Simulation summary

## Ti2CuH2 (space group I4/mmm)
optB88-vdW results
remark: doubtful: it includes the strain energy of another functional's geometry
ΔEf: -0.33 eV atom⁻¹